Computed values

crystal	space group	system	method	remark	result
Mo	Im-3m	unsupported nanowire of diameter 1.64 nm with its axis along [111], made, 37 atoms in one repeat length	DFT-r2SCAN	-	mean change in bond length after relaxation, relative to the as-cut structure -1.4 %; maximum transverse internuclear separation d<sub>max</sub> in the wire 15.0 Å
CuS2	Pnnm	-	RPBE	-	a 4.7597 Å; b 5.9589 Å; c lattice constant 3.691 Å
HI over Ir(111) partly covered by a (2×2) O adlayer of one-quarter monolayer in fcc threefold hollows	-	coverage 0.98 per nm², reacted: split into I (on Ir) and H (on O), 1 I-H bond opened	vdW-DF2	not checked against measurements; other products may be lower	reactive adsorption energy from the gas (negative if exothermic) -1.21 eV
Sc-doped monoclinic Hf<sub>0.5</sub>Zr<sub>0.5</sub>O<sub>2</sub> (P21/c) with Sc on 6.25% of cation sites and charge-compensating vacancies on 1.56% of O sites	-	Hf<sub>15</sub>Zr<sub>15</sub>Sc<sub>2</sub>O<sub>63</sub> SQS supercell, one configuration, matched to the polar phase's (001) plane at +2% biaxial strain, own lowest-energy orientation	r2SCAN+rVV10	not checked against measurements	one third of the trace of the static dielectric tensor at fixed strain 18.1; clamped static ε<sub>⊥</sub> with the long axis and the twofold axis in-plane 20.3; ε<sub>∞</sub> (mean) 4.67; lowest principal static dielectric constant at constant strain 15.5; intermediate principal static dielectric constant at constant strain 18.6; greatest principal value of the static relative permittivity tensor at zero strain change 20.3
amorphous In-Zn-O with In:Zn = 5:1	-	O atom (bonded to 3 In at 2.03 to 2.07 Å), undefected host, quenched structure no. 2	DFT-r2SCAN	such values missed their lab check; a learned potential made the glass	¹⁷O quadrupole coupling C_Q (eQV_zz/h) 5.38 MHz; EFG asymmetry parameter η 0.43
perovskite SrTiO<sub>3</sub> with 2 Ti replaced by Zr in a supercell of 8 formula units	-	one quasi-random cell, stress-free, space group Cc	r2SCAN+rVV10	not checked against measurements	relative contribution of O orbitals to the VB edge 0.98; Ti contribution to the conduction band minimum 0.90; O contribution to the conduction band minimum 0.07
gas-phase ion-pair formation e⁻ + GeCl2(NMe3) → GeCl2⁻ + NMe3⁺ + e⁻	-	-	B2GP-PLYP-D3(BJ)//ωB97X-D3(BJ)	not checked against measurements	minimum energy thermochemically required for the reaction at 0 K 7.52 eV
Cu adatom on a free-standing 1H-MoSe<sub>2</sub> monolayer containing a single top-layer Se vacancy	-	-	HSE06+rVV10 on r2SCAN+rVV10 geometries	not checked against measurements	energy barrier for penetration through the sheet from above, measured from the landing site 3.50 eV; energy barrier for penetration through the sheet from below, measured from the landing site 2.19 eV